Simulation summary

With BLYP, we obtain for Ta2Ag (P-3m1) a DOS near EF (about ±0.2 eV) of 0.731 states/eV per atom and a Fermi-surface average of vF of 4.955 10⁵ m/s. With PET-OMat-S (machine-learned potential), we obtain for Mo₂Ti₂ZrN₅ (C2/m) a heat of formation of -1.2 eV atom⁻¹. With PBE, we obtain for PtSnZr₂S₈ (C2/c) an arithmetic mean of the Voigt and Reuss shear moduli of 20.55 GPa, a Hill Young's modulus EH of 51.36 GPa, a maximum zone-centre vibrational frequency of the computational cell of 322.1 cm-1 and an energy per atom referenced to the C2/m-ordered phase with 67% unlike pairs of -6.652 meV atom⁻¹. Calculations on InTiO₃ (R3c) with PET-OMat-S (machine-learned potential) (remark: without LO-TO splitting) yield a highest phonon wavenumber at q = 0 (without LO–TO splitting) of 613 cm-1. Calculations on ordered Hf₀.₂₅Zr₀.₇₅N (C2/m) with PET-OMat-S (machine-learned potential) yield a wavenumber of the lowest-lying optical phonon at the Brillouin zone centre (negative if imaginary) of 95.95 cm-1. With optB86b-vdW, we obtain for W4Se5Te3 (P3m1) a harmonic average of the effective mass of holes over crystal directions of 1.152 m0. With PBE, we obtain for ordered Cd₀.₂Zn₀.₈S (P3m1) a harmonic average of the effective mass of holes over crystal directions of 0.642 m0. With PBEsol, we obtain for In₂SbCl (R-3m) a heat of formation of -0.3 eV atom⁻¹. With PBE, we obtain for NiRhMn₂As₂ (Pm) a lattice parameter a of 6.298 Å, a b lattice parameter of 3.648 Å, a c lattice constant of 11.05 Å and a β (conventional cell) of 90.50 deg. With PET-OMat-S (machine-learned potential), we obtain for a nanosheet of TaS₂ (tantalum disulfide) an average in-plane Young's modulus of the sheet of 84.92 N/m. Calculations on cubic strontium titanate (Pm-3m) (P = 4 GPa) with PBE yield a calculated energy gap of 1.9 eV. As measured, SrTiO3 (cubic perovskite, Pm-3m) at ambient pressure has a band gap of 3.2 eV. Calculations on AgSbHf2O6 (R3) with TPSS yield an electron effective mass m* of 1.18 m0. With PBE, we obtain for ordered In₀.₈₇₅Ga₀.₁₂₅As₀.₁₂₅Sb₀.₈₇₅ (R3m) ([0001] axis strained by +2.4%, remaining dimensions unchanged) a strain energy Es of 4.491 meV atom⁻¹ and an applied uniaxial stress (σ > 0 for tension) of 1.704 GPa. With r²SCAN, we obtain for NbNiSr₂O₆ (Fm-3m) a largest local magnetic moment (spin contribution) of 1.080 μB. Calculations on TlGa2As3 (I-4m2) with PET-OMat-S (machine-learned potential) yield a wavenumber of the lowest-lying optical phonon at the Brillouin zone centre (negative if imaginary) of 36.98 cm-1. Calculations on B2 cobalt aluminide (Pm-3m) with r²SCAN yield a DOS near EF (about ±0.2 eV) of 0.379 states/eV per atom, a Fermi-surface average of vF of 3.442 10⁵ m/s, a spin polarization around the Fermi energy of 56.66 % and a largest local magnetic moment (spin contribution) of 0.149 μB. With PBE, we obtain for InAlLuScO₆ (R3) an average volume per atom of 13 Å^3/atom. With PBEsol, we obtain for LiBiO₃ (lithium bismuthate) (R-3c) (at the lattice parameters of LiNbO₃) (remark: without LO-TO splitting) a highest phonon wavenumber at q = 0 (without LO–TO splitting) of 736 cm-1. With PBE, we obtain for MgZnO2 (R-3m) (-2% uniaxial strain along [1-100]) a strain energy Es of 3.281 meV atom⁻¹ and an applied uniaxial stress (σ > 0 for tension) of -5.027 GPa. Calculations on ordered CsBr₀.₅I₀.₅ (P4/mmm) with PET-MAD-S 1.6+D3(BJ) (machine-learned potential) (remark: without LO-TO splitting) yield a highest phonon wavenumber at q = 0 (without LO–TO splitting) of 85 cm-1. Calculations on InS (C2/m) (+3% biaxial strain in the (010) plane, other dimensions held) with GW (G₀W₀@PBE) yield a calculated energy gap of 1.2 eV. Measurements on unstrained InS (orthorhombic, Pnnm) find a band gap of 2.07 eV (4.2 K). With PBE0, we obtain for InTl₂SbS₄ (I-42m) a calculated energy gap of 2.3 eV. Calculations on LiInTi2O6 (R3) with PBEsol yield a heat of formation of -2.7 eV atom⁻¹. Calculations on BaSrZrTiO6 (Pmmm) with HSE03 yield a calculated energy gap of 3.6 eV.